First-principles data

Si [Fd-3m], interstitial Ti at the 90° Shockley partial, Burgers vector 1/6⟨112⟩, line along ⟨110⟩, glide plane (111), core structure: glide set, with the double-period reconstruction, one defect per 15.4 Å of line
functional: r2SCAN
remark: not checked against measurements
transition level above the bulk valence band (+1/0, in the bulk): 0.69 eV

silicon carbide [P63mc, hexagonal], interstitial H at the Si core of the Frank partial of vacancy type, 4H polytype, b = 1/4[0001], u = ⟨11-20⟩, stacking-fault plane (0001), lowest-energy core model found, linear defect density 1 per 12.3 Å
functional: r2SCAN
remark: not checked against measurements
transition level above the bulk valence band (+1/0, at the core): 1.23 eV
transition level above the bulk valence band (0/-1, at the core): 1.46 eV
transition level above the bulk valence band (+1/-1, in the bulk): 1.35 eV